First-principles data

Task: estimate the RPBE result for Ta at the Σ3 (110) twist grain boundary in bcc Mo (1.19 solute atoms per nm²) (remark: the same calculation in r2SCAN missed its lab check; the solute's site lies off the boundary plane).
Answer: most negative segregation energy among the sites, from the most stable site in bulk Mo (negative = attractive) 0.06 eV